DFT results

Within QSGW, Cd4Ta2O9 (P-3c1) is found to have a computed band gap of 5.35 eV.

Within DFT-r2SCAN, As2GaPd7 (I4/mmm) is found to have a computed band gap of 0.00 eV.

AlMg15Te16 (C2/m) was studied in DFT-HSE06, where its computed band gap equals 2.96 eV.

Within DFT-HSE06, AlBeO4Rh (Pnma) is found to have a computed band gap of 3.74 eV.

Within DFT-HSE06, beta-SeO2 (Pmc21) is found to have a computed band gap of 5.20 eV.

Within HSEsol, BaCa4O14Rb6Zr3 (C2) is found to have a computed band gap of 4.63 eV.

TiWFe4Al2 (P4/mmm) was studied in DFT-HSE06, where its computed band gap equals 0.86 eV.

Within GW (G₀W₀@r2SCAN), Al3AsS3 (Pmn21) (start: r²SCAN) is found to have a computed band gap of 3.02 eV.

Measurements on Cu2S (P63/mmc) find a band gap of 1.2 eV (hexagonal, p-type). Cu2S (P63/mmc) was studied in HSE06+D3, where its computed band gap equals 0.00 eV.

La6N14SrZr7 (R-3) was studied in DFT-r2SCAN, where its computed band gap equals 0.00 eV.

AlP2Sc (P3m1) was studied in DFT-HSE06, where its computed band gap equals 1.21 eV.

Within DD-RSH-CAM with spin-orbit coupling, Ba5Mg2O16Si4Sr (P2/c) is found to have a computed band gap of 8.37 eV.